DFT results

crystal	case	functional	remark	core-level In 3d binding-energy shift (relative to its element's mean in the defect-free film) [eV]
reduced-density amorphous InGaZnO4 (ρ = 5.53 g cm⁻³)	In atom (with a share of the trapped electrons; neighbours O at 2.17, 2.18, 2.18 and 2.24 Å; nearest metal Ga at 2.62 Å; 3.84 Å from the defect) at interstitial H (charge -1; as a hydroxyl; nearest metals Ga at 2.6 Å, Ga at 2.7 Å, Zn at 2.8 Å, In at 2.9 Å and In at 3.0 Å)	HSE06 ΔSCF on r2SCAN geometries	not checked against measurements; a learned potential made the glass; metals trap two of the electrons, and in HSE06 such forms are almost never as stable as charge +1; includes a lasting rearrangement of the glass; without the cell's charged background, about 0.2 eV higher per unit of positive charge	-0.45